Calculated properties

PET-MAD-S 1.6 (machine-learned potential) run on ZrHfN₂ in Pmma, under biaxial strain of -1.2% in the (010) plane finished: energy relative to the unstrained cell = 5.942 meV/atom, mean in-plane stress, positive in tension = -6.882 GPa
MACE-MPA-0 (machine-learned potential) run on Ni₃Co₂Fe in P2/m, under biaxial strain of +1% in the (001) plane finished: energy relative to the unstrained cell = 2.874 meV/atom, mean in-plane stress, positive in tension = 4.036 GPa
EAM (force field) run on NiCo₇Fe₈ in P4/mmm, -3% (001) biaxial strain, out-of-plane dimension fixed finished: energy relative to the unstrained cell = 25.40 meV/atom, mean in-plane stress, positive in tension = -12.67 GPa
PET-OMAD-S (machine-learned potential) run on Ga₂BaAs₂ in P2₁/c, under biaxial strain of -3% in the (010) plane finished: energy relative to the unstrained cell = 12.30 meV/atom, mean in-plane stress, positive in tension = -2.685 GPa
DFT (PBEsol) run on LaInO3 in R-3c, +1% uniaxial strain along [0001] finished: energy relative to the unstrained cell = 0.622 meV/atom, uniaxial stress, positive in tension = 1.473 GPa
PET-MAD-S 1.6 (machine-learned potential) run on NbTaLi₂O₆ in R3, +0.8% [112̄0] uniaxial strain finished: energy relative to the unstrained cell = 0.394 meV/atom, uniaxial stress, positive in tension = 1.501 GPa
PET-OMAD-S (machine-learned potential) run on HgZnTe2 in P3m1, +1.5% biaxial strain in the (0001) plane, other dimensions held finished: energy relative to the unstrained cell = 4.139 meV/atom, mean in-plane stress, positive in tension = 1.372 GPa
PET-OMat-S+D3(BJ) (machine-learned potential) run on wurtzite silicon carbide, under biaxial strain of +0.5% in the (0001) plane finished: energy relative to the unstrained cell = 0.979 meV/atom, mean in-plane stress, positive in tension = 3.005 GPa
DFT-LDA run on zirconium germanate (ZrGeO₄) in I4̄m2, +3% (110) biaxial strain, out-of-plane dimension fixed finished: energy relative to the unstrained cell = 26.14 meV/atom, mean in-plane stress, positive in tension = 10.98 GPa
CHGNet 0.3.0+D3(BJ) (machine-learned potential) run on Mo2TeS3 in Cm, +3% uniaxial strain along [001], other dimensions held finished: energy relative to the unstrained cell = 7.057 meV/atom, uniaxial stress, positive in tension = 4.066 GPa
SevenNet-0 (machine-learned potential) run on Zn₉Cd in Amm2, under biaxial strain of -0.75% in the (001) plane (remark: doubtful: it relaxed to a cell whose proportions differ from the given one's by over 8%) finished: energy relative to the unstrained cell = 0.243 meV/atom, mean in-plane stress, positive in tension = -0.337 GPa
DFT (PBEsol) run on silver indium selenide (AgInSe₂) in P4/nmm, under biaxial strain of -1.5% in the (001) plane (remark: doubtful) finished: energy relative to the unstrained cell = 1.573 meV/atom
rigid-ion Morse (force field) run on SnGeO₄ in Pmn2₁, +3% [100] uniaxial strain finished: energy relative to the unstrained cell = 10.02 meV/atom, uniaxial stress, positive in tension = 9.898 GPa
DFT (PBEsol) run on beta-quartz silica, under biaxial strain of +1% in the (0001) plane finished: energy relative to the unstrained cell = 1.134 meV/atom, mean in-plane stress, positive in tension = 1.428 GPa
GFN1-xTB (tight binding) run on SnGe in P3m1, -1.2% uniaxial strain along [0001] finished: energy relative to the unstrained cell = 1.148 meV/atom, uniaxial stress, positive in tension = -0.903 GPa
DFT (PBEsol) run on Ti₂WHfO₈ in Pm, under biaxial strain of -0.5% in the (001) plane finished: energy relative to the unstrained cell = 0.563 meV/atom, mean in-plane stress, positive in tension = -1.361 GPa